Within r²SCAN+rVV10, bis(2,4-dimethylpentadienyl)ruthenium adsorbed on bare cubic TaN(100), distorted (1.54 nm² cell) (remark: includes a rearrangement of the surface; its electronic state is in doubt; the adsorbed molecule has a nearly broken bond; the ideal slab's distortion is peculiar to this cell) is found to have a shortest distance from the molecule's C to the surface's Ta of 2.18 Å, a shortest distance from the molecule's Ru to the surface's N of 2.07 Å, a relative lengthening of the molecule's most elongated Ru-C bond upon adsorption of 109 % and a Bader charge of the adsorbate of -2.19 e.